Calculated properties

BEEF-vdW predicts that Zr₃AgZn₂ [P4/mmm] has a density of states N(E) averaged over approximately EF ± 0.4 eV of 0.771 states/eV per atom.
PBEsol predicts that the (100) surface of NaAlSe2 [I4/mcm] (15.1 Å film) has an electron affinity χ of 3.7 eV.
HSE12 predicts that a two-dimensional structure of orthorhombic copper metagermanate (2 layers) (remark: not the ground state) has an IP of 8.5 eV.
TPSS gives LiSnAs [R3̄m] an E_form of -0.4 eV/atom.
HSE06 predicts that Ir incorporated on the Co sublattice (Ir_Co) in CaCoGa₄ [P2₁/m] (1 in 4) has a substitution energy E_sub of -1.6 eV.
PBEsol+D3(BJ) predicts that As incorporated on the Te sublattice (As_Te) (next to 3 Cd and 1 Mg) in Mg₃Cd₃S₄Te₂ [P3m1] (1 in 8) (remark: doubtful: it includes the strain energy of another functional's geometry) has a substitution energy E_sub of 0.8 eV.
rMS-RPBEl predicts that ZrPdAs [P6₃/mmc] has a computed E_gap (HOMO-LUMO) of 0.000 eV.
v2-sregTM gives S incorporated on the P sublattice (S_P) in chromium monophosphide [P6̄m2] (25% S) a density of states N(E) averaged over approximately EF ± 0.4 eV of 0.563 states/eV per atom.
HSE06 gives SrTaF₇ [P2₁/m] a computed direct gap Eg,dir of 8.042 eV.
r2SCAN gives the (100) ScAlGe surface [P4/nmm] (15.4 Å film) an E_vac − EF of 3.9 eV.
BEEF-vdW predicts that a (10-10) film of Mg2Eu (about 11 Å thick, with Ca for the outermost Eu) has a magnetic moment per atom of 1.2 μB per atom.
PBEsol predicts that a two-dimensional structure of CdCl2-type cobalt dichloride (2 layers) has a magnetic moment per atom of 1.0 μB per atom.
OFR2 predicts that MgPt2Ga [P63/mmc] has a density of states N(E) averaged over approximately EF ± 0.4 eV of 0.388 states/eV per atom.
r2SCAN+SOC gives the (100) surface of Ta3Ge2 [P4/mbm] (13.6 Å film) a density of states N(E) averaged over approximately EF ± 0.2 eV of 0.450 states/eV per atom.
r2SCAN+rVV10 predicts that Si substituting for O (next to 4 Ca) in Ca2Ta2O7 [Fd-3m] (1 in 28) has a total spin moment per cell of 2 μB and a maximum spin magnetic moment on a single atom of 0.861 μB.
PBEsol predicts that PdZn5 [Amm2] has an a-axis lattice constant of 4.256 Å, a b-axis lattice constant of 2.771 Å, a lattice parameter c of 14.12 Å, a density of 8.643 g/cm3, an average nearest-neighbor distance of 2.640 Å and a minimum distance between any two atoms of 2.630 Å.
HSE06 predicts that the (100) LiFeO₃ surface [Pnna] (4.8 Å film) (remark: not the ground state) has an IP of 7.7 eV.
r2SCAN+SOC predicts that LaPb [I4₁/amd] (remark: doubtful: it includes the strain energy of another functional's geometry) has an E_form of -0.8 eV/atom.
r2SCAN gives Ta₆WMo₅ [Immm] a density of states N(E) averaged over approximately EF ± 0.4 eV of 0.744 states/eV per atom.
LDA predicts that Rb₂CdZn₂S₄ [C2/m] has a conduction-band effective mass of 0.22 m0.
HSE06 gives the (010) surface of Ag2GeS2Te [Imm2] (17.8 Å film) an E_surf of 0.2 J/m^2.
PET-OMat-S (machine-learned potential) predicts that La₂NiAgZn [P2₁/m] has a cell volume per atom of 24 Å^3/atom.
PET-OMAD-S (machine-learned potential) predicts that a neutral vacancy on the Au sublattice (V_Au) (site 1 of 7) in Au₁₂CuIn₃ [Amm2] (32-atom cell, from the pure elements) has a formation enthalpy of 0.6 eV.
LAK gives the (110) radium telluride surface [Fm3̄m] (12.6 Å film) an electron affinity χ of 2.3 eV.
r2SCAN gives barium aluminum sulfide [Cccm] an elastic Debye temperature θD of 298.1 K.
PBE0 predicts that wurtzstannite copper zinc tin sulfide (remark: doubtful) has a computed maximum gap around the Fermi energy of 1.904 eV.
PBEsol gives CoNi₃Cu₂ [P4mm] (remark: without LO-TO splitting) a highest-frequency Γ mode without LO–TO splitting of 298 1/cm.
HSE06 predicts that LiBa₅Nb₄O₁₅ [R3̄m] has a density of states N(E) averaged over approximately EF ± 0.4 eV of 0.141 states/eV per atom.
PBEsol gives a (101) film of WGe2 (about 12 Å thick, with As for the outermost Ge) a density of states N(E) averaged over approximately EF ± 0.2 eV of 0.321 states/eV per atom.
WC gives Ag incorporated on the Ge sublattice (Ag_Ge) in thortveitite-type scandium digermanate [C2/m] (1 in 6) (remark: doubtful: it includes the strain energy of another functional's geometry) a substitution energy E_sub of 6.9 eV.
PBEsol predicts that Sn₅GeSi₂C₄ [P1] has an E_form of 0.6 eV/atom.
r2SCAN+rVV10 predicts that Pb incorporated on the Al sublattice (Pb_Al) (6-fold site) in MgGaAlO₄ [Cm] (1 in 8) has a substitution energy E_sub of 7.7 eV.